DFT results

Task: estimate the r2SCAN on HSE06 geometries result for Cr<sub>Ti</sub> in antiferrodistortive strontium titanate (charge +1, spin 1/2, about C1 symmetry, nucleus: Cr with 6 O at 1.75 to 2.11 Å, part of the defect and with the most spin) (remark: transition-metal guests' couplings missed their lab check; some of the distortion may be the host's own; the orbital term is left out, and may be large; in a test radical the isotropic part was over 25% off the all-electron value).
Answer: axial ⁵³Cr hyperfine coupling b (A∥ = a + 2b) 23.9 MHz

Task: estimate the r2SCAN on HSE06 geometries result for Cr<sub>Zr</sub> in monoclinic zirconia (space group No. 14) (charge 0, spin 1, about C1 symmetry, nucleus: Cr with 6 O at 1.79 to 2.33 Å, part of the defect and with the most spin) (remark: transition-metal guests' couplings missed their lab check; the orbital term is left out, and may be large; in a test radical the isotropic part was over 25% off the all-electron value).
Answer: axial ⁵³Cr hyperfine coupling b (A∥ = a + 2b) -11.7 MHz

Task: estimate the r2SCAN on HSE06 geometries result for Cr<sub>Mg</sub> in B1 magnesium oxide (charge +2, spin 1, about C2h symmetry, nucleus: Cr with 6 O at 1.92 to 1.99 Å, part of the defect and with the most spin) (remark: transition-metal guests' couplings missed their lab check; the orbital term is left out, and may be large; in a test radical the isotropic part was over 25% off the all-electron value).
Answer: axial ⁵³Cr hyperfine coupling b (A∥ = a + 2b) -12.3 MHz